{"compound": "Ge₂Te₃", "space_group": "C2/c, #15", "system": "temperature: 300", "method": "r2SCAN+rVV10", "lattice contribution to the c-axis thermal conductivity at 300 K from Boltzmann transport theory at the r2SCAN level [W/m-K]": 0.40}
{"compound": "CaTiB₂O₆", "space_group": "R3̄, #148", "method": "DFT-r2SCAN", "K_0 [GPa]": 132}
{"compound": "Ga₃CuTi₅", "space_group": "P6₃/mcm, #193", "system": "wavelength: 555, thickness: 200", "method": "DFT-PBEsol", "yellowness (b*)": 0.0, "C* value in CIELAB colour space": 1, "total solar absorptance of a smooth, flat surface [%]": 45, "visible light transmission (VLT) at 200 nm film thickness [%]": 0.00, "hyperbolic window width ΔE [eV]": 0.00, "polarization contrast in reflectance at 555 nm [points]": 2}
{"compound": "BaBi2O4", "space_group": "C2/m", "method": "HSE06+D3", "highest zone-centre vibrational wavenumber from HSE06, excluding the LO shift [cm-1]": 685, "HSE06 differential Raman cross section per unit volume of the most intense peak above 50 cm⁻¹ [10⁻⁹ per cm and steradian]": 492.3, "area of the dominant Raman line normalised to that of the whole spectrum, from the HSE06 hybrid functional [%]": 29, "HSE06 differential Raman cross section per unit volume summed over all non-LO lines above 50 cm⁻¹ [10⁻⁹ per cm and steradian]": 1718.0}